First-principles data

Calculations on interstitial Ag in cubic SrTiO3 (Pm-3m) (in the growth that favours it most, with chemical potentials relative to the elements of 0 eV for Ag) with r2SCAN with HSE06 band edges (remark: a lower state may be missing; not checked against measurements) yield a formation energy with Fermi level at valence band top (charge +3) of 0.13 eV, a formation energy with Fermi level at valence band top (charge +2) of 1.48 eV, a formation energy with Fermi level at valence band top (charge +1) of 3.17 eV and a formation energy with Fermi level in mid gap of 4.81 eV.